{"formula": "ZrHgS2", "sg": "R-3m", "xc": "LC-ωPBE", "calculated largest spacing between adjacent energy levels near the Fermi level [eV]": 4.019, "calculated gap between the highest occupied and lowest unoccupied levels [eV]": 4.019}
{"formula": "Cs2MgSi", "sg": "Cmcm", "xc": "HSE", "mean atomic volume [Å³ per atom]": 42.5}